First-principles data

F-terminated amorphous Al₂O₃ (7.2 F nm⁻²), reaction MoOCl4 → MoOCl3* + Cl*, 1.11 nm² surface unit cell by r²SCAN+rVV10 (remark: one patch of a glass that a learned potential made; the slab has a lower form) → atoms-in-molecules (AIM) charge of the reacting Al atom at the transition state 2.58 e, atoms-in-molecules (AIM) charge of the reacting F atom at the transition state -0.83 e, atoms-in-molecules (AIM) charge of the reacting Mo atom at the transition state 2.47 e, atoms-in-molecules (AIM) charge of the reacting Cl atom at the transition state -0.77 e
bare MgO(100) surface, F atom (bonded to Mg of the surface) of reacted CF2 (split into CO (with O from the slab, on Mg) and 2 × F (on Mg)), surface coverage 0.71 nm⁻² by r²SCAN on r²SCAN+rVV10 geometries (remark: other products may be lower) → ground-state partial charge on F from Bader analysis -0.84 e, final-state partial charge on F from Bader analysis, including the charge of the core hole -0.01 e, number of electrons gained by the adsorbate on core-hole formation from Bader analysis, which overestimates the charge transfer 0.20
a vacancy of S beside a vacancy of S across the layer in free-standing monolayer 2H-WS2 by dielectric-dependent range-separated hybrid r²SCAN (remark: such values missed their lab check) → E(-/0) - E_VBM 2.20 eV, E_CBM - E(-/0) 0.73 eV, CTL (0/-1) w.r.t. vacuum -4.23 eV
two-atom system of uncharged Ni and Bi in free space, lowest state found, E_int/Vnn, with Vnn the nuclear repulsion energy by scalar-relativistic r²SCAN (remark: not checked against measurements) → screening function at an interatomic distance of 0.8 Å 0.0121, screening function at an interatomic distance of 0.9 Å 0.00838
Mo adatom on Ir(110) by transition-state theory on RPBE with PBEsol's prefactor (remark: the same calculation in r2SCAN+rVV10 missed its lab check on barriers) → hop frequency per pathway in the easiest direction at 25 °C 0.086 s⁻¹, hop frequency per pathway in the easiest direction at 100 °C 40 s⁻¹, hop frequency per pathway in the easiest direction at 250 °C 44000 s⁻¹, hop frequency per pathway in the easiest direction at 400 °C 2.2e+06 s⁻¹
vitreous Si₂N₂O, reaction Si-N + HF → Si-F + H-N of one molecule with one Si-N bond, attack at Si bearing 1 O and 3 N, one 1.75 Å bond chosen as representative, leaving N attached to 3 Si with its other bonds 87° and 134° from it by transition-state theory on r²SCAN+rVV10 (remark: not checked against measurements; a learned potential made the glass; other bonds change too; may be several orders of magnitude too high; the highest of 3 saddles; no tunnelling or back reaction) → log10(k/s⁻¹) at 25 °C, with the molecule already next to the bond -21.5, log₁₀ k_eff (effective rate per bond in s⁻¹, equilibrium with 1 bar gas, 25 °C) -21.5
the reaction CH3C(O)NC* + O* → CH2C(O)NC* + OH* on Ni(111) by optB88-vdW//rev-vdW-DF2 (remark: the same calculation in rev-vdW-DF2 missed its lab check) → barrier height from the separately adsorbed reactants 1.26 eV
amorphous SiO2 with 4.1 OH per nm², reaction O-SiCl3* + H2O → O-SiCl2(OH)* + HCl (co-reactant's ligand exchange; following O-H* + SiCl4 → O-SiCl3* + HCl; the grafted Si is bonded to one O of the surface), 1.45 nm² cell by transition-state theory on rev-vdW-DF2//r²SCAN+rVV10 (remark: r2SCAN+rVV10 missed its lab check on barriers; a higher saddle may lie on the way; one patch of a glass that a learned potential made) → base-10 logarithm of the per-site rate (s⁻¹, per free site) of barrier crossing from the gas at 1 Torr and 100 °C -2.7, base-10 logarithm of the per-site rate (s⁻¹, per free site) of barrier crossing from the gas at 1 Torr and 200 °C -2.0, base-10 logarithm of the per-site rate (s⁻¹, per free site) of barrier crossing from the gas at 1 Torr and 300 °C -1.5, base-10 logarithm of the per-site rate (s⁻¹, per free site) of barrier crossing from the gas at 1 Torr and 400 °C -1.2, log10 of the rate coefficient in s⁻¹ for crossing the barrier out of the adsorbed state at 100 °C 0.9, log10 of the rate coefficient in s⁻¹ for crossing the barrier out of the adsorbed state at 200 °C 2.9